Computed values

the gas-phase dissociation SeMe(SH)⁻ → Se(SH)⁻ + CH3 was studied in ωB97M-V//ωB97X-D3(BJ) (remark: not checked against measurements), where its dissociation energy D_0 equals 1.08 eV.

Within RPBE on r2SCAN+rVV10 geometries, a short-circuited TiC(111)/GaN(0001)/TiC(111) capacitor with a wurtzite film and Ti-terminated electrodes (8 cation layers, mismatch taken up by straining the rock-salt TiC, abrupt interfaces, no domain walls) (remark: not checked against measurements; a band edge is near the Fermi level in r2SCAN+rVV10, so carriers may spill into the film) is found to have an out-of-plane E-field in the film (negative if depolarizing) of 4.6 MV/cm.

the gas-phase reaction GeH3(OiPr) → GeH2(OiPr) + H was studied in PBE0-D3(BJ), where its BDE at 298 K equals 330.1 kJ/mol and its reaction entropy at 298 K and 1 bar equals 117 J/(mol K).

Within LAK on r2SCAN geometries, an O atom (bonded to 3 Ga and 1 Zn; 3.33 Å from the defect) at an O vacancy (charge 0; the missing O was bonded to 1 In and 3 Zn; nearest metals In at 1.4 Å, Zn at 1.7 Å, Zn at 2.1 Å, Zn at 2.4 Å and Ga at 3.7 Å) in non-crystalline InGaZnO₄ formed by cooling at 270 kelvin per picosecond (remark: such values missed their lab check; a learned potential made the glass) is found to have a ¹⁷O quadrupolar coupling constant C_Q of -2.92 MHz.

the reaction Al(C2H5)3* → Al(C2H5)2* + C2H5* on Al/Ni-terminated NiAl(110) precovered with 5.3 C2H5 per nm² (0.94 nm² surface supercell) was studied in rev-vdW-DF2 (remark: this method missed its lab check on clean surfaces' barriers; counts from the reactant's rearranged layer; the top may be too high, as its layer is in a higher form than the reactant's), where its saddle-point energy with respect to the gaseous reactant equals 1.14 eV.

the 180° domain wall on (110) in polar orthorhombic (Pca21) ZrO₂ (with the tetragonal pattern kept and the polar layers in register) was studied in r2SCAN+rVV10 (remark: not checked against measurements), where its calculated VBM–CBM gap (of a single domain, on the supercell's k-mesh) equals 4.4 eV, its calculated VBM–CBM gap (with the walls, on the supercell's k-mesh) equals 4.5 eV, its E_VBM − E_VBM(single domain) equals 0.01 eV and its conduction band offset relative to a single domain equals 0.02 eV.

Within DD-PBE0, V_O in a-In-Zn-O (In:Zn = 2:1) (remark: a learned potential made the glass; may be too deep; leaves out levels buried in the valence band; some of its traps are shallow in r2SCAN, and may ionise in a larger cell) is found to have a standard deviation among sites of the filled Kohn-Sham defect level, charge state 0 of 0.34 eV.

Within r2SCAN+rVV10//rev-vdW-DF2, Ta₂P (#58) (remark: not checked against measurements) is found to have an enthalpy of formation (from solid Ta and black phosphorus) of -0.8 eV per atom.